Computed values

| formula | space group | theory | calculated least direct gap [eV] | density [g/cm³] |
|---|---|---|---|---|
| monoclinic BeIF | P21/c, #14 | HSE06+D3 | 6.09 | 3.86 |